First-principles data

[MPB, on r2SCAN with the gap of HSE06] BeSiS3 (space group Cmc21): min. wavelength for anomalous dispersion (negative β2) in a waveguide = 641 nm